Calculated properties

[r²SCAN+rVV10] C18H14BrNO (space group P21): mean C Bader volume = 10.1 Å³, mean H Bader volume = 6.3 Å³, mean O Bader volume = 18.2 Å³, mean N Bader volume = 13.4 Å³, mean Br Bader volume = 35.3 Å³
[DFT (r2SCAN)] Nb2WMn (space group P4/mmm): mean Nb Bader volume = 15.3 Å³, mean W Bader volume = 19.2 Å³, mean Mn Bader volume = 15.1 Å³
[DFT (r2SCAN)] soddyite (U2SiO8·2H2O): mean U Bader volume = 14.4 Å³, mean H Bader volume = 2.0 Å³, mean Si Bader volume = 2.9 Å³, mean O Bader volume = 16.5 Å³
[r²SCAN+rVV10] Co(C4H6N8)(N3)2 (space group P-1): mean Co Bader volume = 9.2 Å³, mean C Bader volume = 8.1 Å³, mean N Bader volume = 12.6 Å³, mean H Bader volume = 5.0 Å³
[DFT (r2SCAN)] Ca3Cu2Ge3 (space group Cmcm): mean Ca Bader volume = 14.1 Å³, mean Cu Bader volume = 18.6 Å³, mean Ge Bader volume = 27.8 Å³
[r²SCAN+rVV10] Ba3Ti2S7 (space group Cmmm): mean Ba Bader volume = 26.3 Å³, mean Ti Bader volume = 8.7 Å³, mean S Bader volume = 26.8 Å³
[DFT (r2SCAN)] Sc6RuPt5 (space group Cmmm): mean Sc Bader volume = 10.0 Å³, mean Ru Bader volume = 22.8 Å³, mean Pt Bader volume = 25.3 Å³
[DFT (r2SCAN)] SrScSn (space group P4/nmm): mean Sr Bader volume = 23.2 Å³, mean Sc Bader volume = 15.8 Å³, mean Sn Bader volume = 55.3 Å³